r²SCAN predicts that Er3CoSi3 (C2/m) has a NN Co–Si separation of 2.34 Å, a Si–Si nearest-neighbor distance of 2.49 Å and a NN Er–Si separation of 2.84 Å.